Calculated properties

When PbZrNBi (P3m1, trigonal) is calculated with rSCAN, the density of states within about 0.2 eV of the Fermi level is 0.391 states/eV per atom and the mean Fermi velocity is 8.789 10⁵ m/s.

When GeTiO3 (Amm2, orthorhombic) is calculated with GW (G₀W₀@PBE), the computed smallest direct gap is 4.017 eV.

When zinc-blende GaP (F-43m) (+2% uniaxial strain along [110]) is calculated with PBE+D3 (remark: doubtful), the mean electron effective mass is 0.33 electron masses. Measurements on GaP (F-43m) find an electron mass of 0.25 m_e (n-type, cyclotron mass, B along [100], pulsed-field cyclotron resonance).

We ran rSCAN on B2 rhodium aluminide (remark: without LO-TO splitting) and found that its highest zone-center phonon frequency is 277 cm⁻¹.

When PtPd2NiSi2 (P-4m2) (+0.75% biaxial strain in the (100) plane) is calculated with PET-OMat-S (machine-learned potential), the volume is 15 Å³ per atom.

We ran DFT (PBE) on PbC3O8 (Cmmm, orthorhombic) and found that its density is 4.950 g/cm³, its mean distance to the nearest neighbour is 1.570 Å, its lattice constant a is 4.871 Å, its lattice constant b is 6.229 Å, its lattice constant c is 8.209 Å and its mean distance from the C site to its 6 nearest neighbours is 1.843 Å.

When rhombohedral tungsten disulphide (+1.6% uniaxial deformation along [11-20]) is calculated with GFN1-xTB (tight binding), the energy relative to the unstrained cell is 2.539 meV/atom and the uniaxial stress, positive in tension is 2.935 GPa.

When TiMoN2 (P-6m2) (-3% biaxial strain in the (10-10) plane, other dimensions held) is calculated with optB88-vdW, the density of states within about 0.2 eV of the Fermi level is 0.370 states/eV per atom and the mean Fermi velocity is 2.296 10⁵ m/s.